Calculated properties

## Mo(C6H6) adsorbate on a Mo/Si-terminated (110) slab of tetragonal MoSi2
rev-vdW-DF2 results
shortest Mo-Si distance (adsorbate Mo, surface Si): 2.37 Å
shortest Mo-Mo bond length at the adsorbate/surface interface: 2.60 Å
longest molybdenum-carbon bond length in the adsorbate: 2.33 Å
maximum C-C bond length within the adsorbate: 1.43 Å